Calculations on Ta₂Te₃ (20-1) (C2/m) deposited on strontium tungstate (101) (I4₁/a) with r²SCAN+rVV10 (remark: this method failed a lab check: work of separation) yield an ideal work of separation (W_sep) of 0.32 J/m2.

With r²SCAN+rVV10 with HSE06 band edges, we obtain for tungsten mononitride (10-12) (P-6m2) on a barium tungstate (001) (I4₁/a) substrate (remark: this method failed a lab check: a barrier's change between two metals on one substrate) a φ_Bn of 1.71 eV and a φ_Bp of 4.50 eV.

Calculations on YPt₃ (111) (Pm-3m) deposited on selenium (10-10) (P3₁21) with r²SCAN+rVV10 yield a minimum distance across the interface d_min of 2.39 Å and an interfacial dipole of -0.47 eV.

Calculations on CrTi/amorphous alumina with r²SCAN with HSE06 band edges (remark: a learned potential made the glass; doubtful) yield a φ_Bp of 4.671 eV.